{"formula": "low-cristobalite SiO₂(101) (single-silanol coverage: 4.9 nm⁻²)", "case": "band of the torsion of CH3 bonded to N (mixed with the skeletal bend at N bonded to two C and Si; one mode per cell) at the reacting site after the step Hf-O-H* + SiH(NMe2)3 → Hf-O-SiH(NMe2)2* + HNMe2 (earlier: HfCl4 binds at O-H and loses Cl as HCl, then H2O replaces the grafted group's Cl with OH, releasing HCl (three times)), slab model with a cell area of 1.6 nm²", "xc": "DFT-PBEsol", "remark": "not checked against measurements; the product may have lower forms", "integrated IR absorption intensity per cell, polarised along the surface normal [km/mol]": 4.2}